According to MVS, Ca2MoWO8 (I-4) (1 + 1 superlattice) (remark: doubtful) has a CBM effective mass of 3.97 m₀. According to DFT-PBEsol, LaYTa2O8 (P2, #3) (1 + 1 superlattice) has a CBM effective mass of 1.63 m₀. According to DFT-PBEsol, chalcopyrite magnesium silicon arsenide has a CBM effective mass of 0.34 m₀. According to DFT-r2SCAN, NiPtO4 (P-3m1, #164) (1 + 1 superlattice) has a CBM effective mass of 1.16 m₀. According to DFT-r2SCAN, Ba2CaMgPb2 (P21/c, #14) (2 + 2 superlattice) (remark: doubtful: the gap is so narrow that the bands may be inverted) has a CBM effective mass of 0.21 m₀. At the DFT-r2SCAN level, CaBiSbO4 (C2/m, #12) (2 + 2 superlattice) shows a CBM effective mass of 0.61 m₀. At the DFT-PBEsol level, Gd2VAsO8 (Pmma, #51) (2 + 2 superlattice) (remark: doubtful) shows a CBM effective mass of 4.52 m₀. According to DFT-r2SCAN, MgZnS2 (P3m1, #156) (1 + 1 superlattice) has a CBM effective mass of 0.22 m₀. At the BEEF-vdW level, Sn3Pb3SeSTe4 (Pm) (1 + 1 superlattice) shows a CBM effective mass of 0.17 m₀. At the AK13 level, 3R-AgScO2 shows a CBM effective mass of 0.67 m₀. According to DFT-HSE06, CsBaSb (P4/nmm, #129) has a CBM effective mass of 0.27 m₀. At the SCAN+rVV10 level, indium monophosphide (P42/mnm, #136) shows a CBM effective mass of 0.08 m₀. When InP (zincblende, F-43m) is measured, the electron mass is 0.08 m_e (298 K). According to AM05, AgAlGaS3Br (Pm) (2 + 2 superlattice) has a CBM effective mass of 0.26 m₀. According to DFT-HSE06, Ca2MoSeO8 (P2/c) (2 + 2 superlattice) has a CBM effective mass of 2.84 m₀. According to rev-vdW-DF2, InAlSe3 (R3m, #160) has a CBM effective mass of 0.12 m₀. At the DFT-HSE06 level, CdCN2 (R-3m) (remark: doubtful) shows a CBM effective mass of 0.70 m₀. According to DFT-r2SCAN, K2Na2PoTe (P4/nmm, #129) (2 + 2 superlattice) has a CBM effective mass of 0.22 m₀. At the rev-vdW-DF2 level, LiTlBr2Cl2 (P21/m, #11) (2 + 2 superlattice) shows a CBM effective mass of 0.36 m₀. At the DFT-PBEsol level, ZnGa2Se2S2 (P-42m, #111) (2 + 2 superlattice) shows a CBM effective mass of 0.17 m₀. According to mBJ, MgZnC (P4/nmm, #129) (1 + 1 superlattice) (remark: doubtful) has a CBM effective mass of 0.23 m₀. At the DFT-PBEsol level, chalcopyrite copper aluminium ditelluride shows a CBM effective mass of 0.10 m₀. At the WC level, scheelite-type hafnium germanate shows a CBM effective mass of 0.75 m₀. According to DFT (LDA), K6OSe2 (P-3m1, #164) has a CBM effective mass of 0.27 m₀. At the DFT-PBEsol level, SrInSnH (P3m1, #156) shows a CBM effective mass of 0.18 m₀. At the AK13 level, RbAuC2 (P42/mmc, #131) shows a CBM effective mass of 0.46 m₀. At the mBJ level, B2AsP (P-4m2, #115) (4 + 4 superlattice) shows a CBM effective mass of 0.37 m₀. At the rVV10 level, SiGeS4 (P-3m1, #164) (1 + 1 superlattice) shows a CBM effective mass of 0.43 m₀. At the DFT-PBEsol level, Mg2Cd4S4TeSe (Cm) shows a CBM effective mass of 0.14 m₀. According to r²SCAN+rVV10, SrCaMo2O8 (I-4) (1 + 1 superlattice) has a CBM effective mass of 2.71 m₀. According to DFT-r2SCAN, Pb3SnSeSTe2 (Cm, #8) (1 + 1 superlattice) has a CBM effective mass of 0.22 m₀. At the DFT (LDA) level, LaScAl2O6 (P4/mmm) (2 + 2 superlattice) shows a CBM effective mass of 0.86 m₀. According to DFT-PBEsol, ZnSiSbAs (I212121, #24) (1 + 1 superlattice) (remark: doubtful: the gap is so narrow that the bands may be inverted) has a CBM effective mass of 0.04 m₀.